{"compound": "Ba2Cu3O6Sr", "space_group": "C2/m", "method": "v2-sregTM", "remark": "doubtful: the average over energy may be far from the value at the Fermi level itself, and can even change the other way", "density of states within about 0.4 eV of the Fermi level [states/eV per atom]": 0.216}
{"compound": "Mn2Au3Cu", "space_group": "P4/mmm", "method": "LDA (VWN)", "density of states within about 0.4 eV of the Fermi level [states/eV per atom]": 0.587, "largest spin moment on one atom [μB]": 3.615}
{"compound": "BiCa2Sn", "space_group": "P4/mmm", "method": "BEEF-vdW", "density of states within about 0.4 eV of the Fermi level [states/eV per atom]": 0.467}
{"compound": "S4Se4TaTi3", "space_group": "P3m1", "system": "cell parameters taken from TaMo3S4Se4", "method": "rVV10", "density of states within about 0.4 eV of the Fermi level [states/eV per atom]": 0.555}
{"compound": "BaCdSn", "space_group": "Cmcm", "method": "r2SCAN+SOC", "density of states within about 0.4 eV of the Fermi level [states/eV per atom]": 0.275}
{"compound": "Co6GaSn4Zn", "space_group": "P6/mmm", "method": "AM05", "density of states within about 0.4 eV of the Fermi level [states/eV per atom]": 1.112, "spin polarisation near the Fermi level [%]": -45.91, "largest spin moment on one atom [μB]": 0.744}
{"compound": "Ag2BiCu2Sb", "space_group": "P-4m2", "method": "HISS", "density of states within about 0.4 eV of the Fermi level [states/eV per atom]": 0.312, "energy of mixing from AgCuSb and AgCuBi in the F-43m structure [meV/atom]": -0.489}
{"compound": "Mo2Si8WZr", "space_group": "P4/mmm", "method": "r²SCAN", "density of states within about 0.4 eV of the Fermi level [states/eV per atom]": 0.194}
{"compound": "Y3Hf2ZrP6", "space_group": "C2/m", "method": "HSE06", "density of states within about 0.4 eV of the Fermi level [states/eV per atom]": 0.304, "energy of mixing from YHfP2 and YZrP2 in the R-3m structure [meV/atom]": -0.568}
{"compound": "AgBi2In2Ni", "space_group": "F222", "method": "r2SCAN+rVV10", "density of states within about 0.4 eV of the Fermi level [states/eV per atom]": 0.445}
{"compound": "1T-S2V", "method": "r²SCAN", "density of states within about 0.4 eV of the Fermi level [states/eV per atom]": 0.538, "spin polarisation near the Fermi level [%]": 72.27, "largest spin moment on one atom [μB]": 1.110}
{"compound": "HfN6VW4", "space_group": "P3m1", "system": "cell parameters taken from HfTi4VN6", "method": "r²SCAN", "density of states within about 0.4 eV of the Fermi level [states/eV per atom]": 0.492}
{"compound": "MoN3Ta2", "space_group": "P-62c", "method": "HSE03+SOC", "density of states within about 0.4 eV of the Fermi level [states/eV per atom]": 0.297}
{"compound": "AlGaPt4Sc6", "space_group": "C2/m", "method": "PBEsol", "density of states within about 0.4 eV of the Fermi level [states/eV per atom]": 0.593, "shear modulus (Hill average) [GPa]": 38.15, "Young's modulus (Hill average) [GPa]": 103.3, "highest zone-centre vibration of the computed cell [cm⁻¹]": 383.1, "energy of mixing from Sc3Pt2Al and Sc3Pt2Ga in the Immm structure [meV/atom]": 0.891, "Poisson's ratio (Hill average)": 0.354}
{"compound": "Ta5VN6", "space_group": "P-6", "method": "LDA", "remark": "doubtful", "density of states within about 0.4 eV of the Fermi level [states/eV per atom]": 0.169}
{"compound": "CuLiPd6Pt4", "space_group": "I4/mmm", "method": "r²SCAN", "density of states within about 0.4 eV of the Fermi level [states/eV per atom]": 1.208, "highest zone-centre vibration of the computed cell [cm⁻¹]": 409.4, "energy of mixing from Pt2Pd3Cu and Pt2Pd3Li in the P4/mmm structure [meV/atom]": -9.870}
{"compound": "FeGe2IrSr", "space_group": "F222", "method": "r²SCAN", "density of states within about 0.4 eV of the Fermi level [states/eV per atom]": 0.581, "spin polarisation near the Fermi level [%]": -14.38, "highest zone-centre vibration of the computed cell [cm⁻¹]": 241.1, "largest spin moment on one atom [μB]": 2.782}
{"compound": "HgMg5O6", "space_group": "P4/mmm", "method": "HSE06", "density of states within about 0.4 eV of the Fermi level [states/eV per atom]": 0.014}
{"compound": "Hf6InSc2", "space_group": "Immm", "method": "HSE06", "density of states within about 0.4 eV of the Fermi level [states/eV per atom]": 0.852, "energy of mixing from Sc8In and Hf8In in the I4/mmm structure [meV/atom]": 31.26}
{"compound": "ordered TiSe1.75S0.25", "space_group": "Cm", "method": "r²SCAN", "density of states within about 0.4 eV of the Fermi level [states/eV per atom]": 0.295}
{"compound": "CoCu10Pt", "space_group": "C2/m", "system": "under 3 GPa", "method": "r²SCAN", "density of states within about 0.4 eV of the Fermi level [states/eV per atom]": 0.337, "spin polarisation near the Fermi level [%]": -13.19, "largest spin moment on one atom [μB]": 1.889}
{"compound": "C2GaTi3 MAX phase", "method": "mBEEF", "density of states within about 0.4 eV of the Fermi level [states/eV per atom]": 0.279}
{"compound": "YCo2Ge2", "space_group": "Fmmm", "method": "LAK", "density of states within about 0.4 eV of the Fermi level [states/eV per atom]": 0.495}
{"compound": "Nb2O6TaW", "space_group": "R3", "method": "MGGAC", "density of states within about 0.4 eV of the Fermi level [states/eV per atom]": 0.568}
{"compound": "FeN4", "space_group": "P-1", "method": "LDA", "density of states within about 0.4 eV of the Fermi level [states/eV per atom]": 0.373, "spin polarisation near the Fermi level [%]": -9.03, "largest spin moment on one atom [μB]": 0.097}
{"compound": "Cu2I4Ni", "space_group": "I-42m", "method": "WC", "density of states within about 0.4 eV of the Fermi level [states/eV per atom]": 0.732, "largest spin moment on one atom [μB]": 0.869}
{"compound": "CuAu2SbSe4", "space_group": "I-4", "method": "PBEsol", "density of states within about 0.4 eV of the Fermi level [states/eV per atom]": 0.438, "shear modulus (Hill average) [GPa]": 13.63, "Young's modulus (Hill average) [GPa]": 38.33, "highest zone-centre vibration of the computed cell [cm⁻¹]": 199.5, "Poisson's ratio (Hill average)": 0.406, "longitudinal speed of sound in a polycrystal [km/s]": 3.386}
{"compound": "rock-salt MoN", "method": "PBEsol", "density of states within about 0.4 eV of the Fermi level [states/eV per atom]": 0.793, "highest zone-centre vibration of the computed cell [cm⁻¹]": 404.7}
{"compound": "Co2NiPt5", "space_group": "I4/mmm", "method": "r²SCAN", "density of states within about 0.4 eV of the Fermi level [states/eV per atom]": 0.758, "spin polarisation near the Fermi level [%]": -39.72, "highest zone-centre vibration of the computed cell [cm⁻¹]": 231.6, "largest spin moment on one atom [μB]": 2.230, "energy of mixing from Ni3Co and Pt3Co in the Pm-3m structure [meV/atom]": -21.87}
{"compound": "AgAuPdY", "space_group": "F222", "method": "WC", "density of states within about 0.4 eV of the Fermi level [states/eV per atom]": 0.409}
{"compound": "Au6Cu2Zn", "space_group": "P-1", "method": "r²SCAN", "density of states within about 0.4 eV of the Fermi level [states/eV per atom]": 0.278, "highest zone-centre vibration of the computed cell [cm⁻¹]": 184.6}
{"compound": "Ga6La2PtRh", "space_group": "Amm2", "method": "LDA", "density of states within about 0.4 eV of the Fermi level [states/eV per atom]": 0.526}